Computed values

Within rev-vdW-DF2, a stack of two α-In2Se3-type In2S3 quintuple layers in the AbBcA BaCcB configuration with their tetrahedrally coordinated sides at the outer surfaces (+4% equibiaxial strain, bottom-up stacking notation, uppercase anions) (remark: not checked against measurements) is found to have an Ev vs. top-surface vacuum level of -5.572 eV and an E_CBM − E_vac (top side) of -5.164 eV.
Within optB86b-vdW, a bilayer of MoSiGeN4 (N-Ge-N-Mo-N-Si-N from the bottom) on MoSi2N4 in AbBcBbA CaAbAaC stacking (stacking written from the bottom layer up, anion sites capitalized, lattice mismatch fully accommodated by strain) (remark: not checked against measurements) is found to have an Ev vs. top-surface vacuum level of -4.975 eV and an E_CBM − E_vac (top side) of -3.899 eV.
a bilayer of GaSe-type GaInSe2 (Se-Ga-In-Se from the bottom) on GaSe-type GaInSe2 (Se-In-Ga-Se from the bottom) in AbbA BaaB stacking (stacking listed bottom to top, anions in uppercase) was studied in r2SCAN+rVV10 (remark: not checked against measurements), where its valence band maximum with respect to the top-side vacuum level, at 0.14 of the Γ→K distance equals -5.999 eV, its wavefunction weight on layer 1 from the bottom at the valence band edge Ev equals 50 %, its wavefunction weight on layer 2 from the bottom at the valence band edge Ev equals 50 %, its CBM at Γ vs. vacuum (top surface) equals -4.459 eV, its fraction of the CBM state localized on layer 1 from the bottom equals 50 % and its fraction of the CBM state localized on layer 2 from the bottom equals 50 %.
Within HSE06 on r2SCAN+rVV10 geometries, a bilayer of GaSe-type GaInTe2 (Te-In-Ga-Te from the bottom) on GaSe-type GaInTe2 (Te-Ga-In-Te from the bottom) in AbbA BaaB stacking (sites lettered from the bottom, anions in capitals) (remark: not checked against measurements) is found to have a valence band maximum with respect to the top-side vacuum level, at 0.15 of the Γ→K distance of -5.389 eV, a wavefunction weight on layer 1 from the bottom at the valence band edge Ev of 50 %, a wavefunction weight on layer 2 from the bottom at the valence band edge Ev of 50 %, a conduction band minimum at M relative to the top vacuum level of -3.794 eV, a fraction of the CBM state localized on layer 1 from the bottom of 50 % and a fraction of the CBM state localized on layer 2 from the bottom of 50 %.